Simulation summary

Crystal  Symmetry  System  Theory  ⟨d(C–N)⟩ over 3 N neighbors of the defect C [Å]
BN  F-43m  C on B's site, charge -1, Cs symmetry  PBEsol at r2SCAN's lattice  1.480